formula & space group & system & functional & remark & magnetic moment [μ_B/atom] & expt. \\
\hline
Ti2CuPd5 & I4/mmm & biaxially strained by -3.6% in the (001) plane & HSE06 & - & 0.17 & - \\
Sc2ZrTiIn2 & P-3m1 & - & r2SCAN & - & 0.61 & - \\
ScTiZn4Al2 & P4/mmm & - & r2SCAN & - & 0.13 & - \\
Fe2RuZn3 & P4/mmm & lattice fixed to that of Fe2RuAl3 & AM05 & - & 0.82 & - \\
CaRhPtO6 & P312 & - & PBEsol+SOC & - & 0.28 & - \\
Co4N & Pm-3m & +1.5% biaxial strain in the (111) plane & r2SCAN+rVV10 & - & 1.35 & - \\
Ru2Co2PtNi & P4/mmm & - & HSEsol & - & 1.21 & - \\
RbNiH & Cmcm & - & r2SCAN+rVV10 & - & 0.03 & - \\
NiGa2S4 & C2/m & -3% uniaxial strain along [010] & HSE06 & - & 0.00 & - \\
VZr2S3Se3 & P3m1 & - & r2SCAN+rVV10 & - & 0.11 & - \\
Ti2AlCu & P4/mmm & lattice fixed to that of Ti2AlAg & r2SCAN & - & 0.48 & - \\
ZrFe4Au & F-43m & -0.5% biaxial strain in the (001) plane & r2SCAN & - & 1.53 & - \\
CrPd2 & Fmmm & - & HSE06 & - & 0.00 & - \\
Cu2NiSnO4 & P2/m & - & TM & - & 0.25 & - \\
Ba2LaFeO6 & Fm-3m & lattice fixed to that of Ba2ScFeO6 & r2SCAN & - & 0.30 & - \\
Ni3Ga & Pm-3m & - & r2SCAN & - & 0.24 & Ni3Ga (Pm-3m): saturation moment per atom 0.029 μB (doped with 0.1 at.% Fe; printed per Fe atom, magnetization) \\
MnBeZn2O4 & I-42m & uniaxial strain ε = -1.6% along [110] & CAM-B3LYP & - & 0.62 & - \\
MnFe2ZnN & P4/mmm & +2% biaxial (110) strain at constant perpendicular cell length & rMS-RPBEl & - & 1.60 & - \\
CoPt3O6 & Cmmm & P = 8 GPa & r2SCAN+rVV10 & not the ground state & 0.30 & - \\
Gd3RbK2S6 & C2/m & - & HSE06 & - & 1.75 & - \\
FeAu2Cu & P4/mmm & - & r2SCAN+rVV10 & - & 0.80 & - \\
AgMnInS3 & P1 & biaxially strained by +1% in the (001) plane & r2SCAN & - & 0.00 & - \\
Ta2FeCoNi4 & Cmmm & - & HSE06 & doubtful: the cell isn't fully relaxed & 0.56 & - \\
MnCo2Ge & Fm-3m & P = 5 GPa & r2SCAN & - & 1.25 & MnCo2Ge (Fm-3m) at ambient pressure: saturation moment per atom 1.27 μB (low temperature compared to Tc, SQUID magnetometry) \\
Mg2TiAl & F222 & - & HSE06 & - & 0.73 & - \\
V4Mn2Ir5Ru & I4/mmm & - & HSE06 & doubtful: it relaxed to a cell whose proportions differ from the given one's by over 8% & 1.25 & - \\
EuLiSF & P4/nmm & - & r2SCAN & - & 1.75 & - \\
Co4CuAgAl2 & Cmmm & biaxially strained by +4.5% in the (001) plane & HSE06 & doubtful: the run may have ended in a false, metastable or unconverged electronic or spin state & 0.99 & - \\
MoNiRu & P-6m2 & lattice fixed to that of MoNiCu & SCAN+rVV10 & - & 0.06 & - \\
MnRhPtIn & F-43m & - & rSCAN & - & 1.25 & - \\
Ca2Co2AgAuGe4 & C222 & - & LDA & not the ground state & 0.18 & - \\
LaPdMnGe2 & I-4m2 & - & AM05+SOC & - & 0.77 & - \\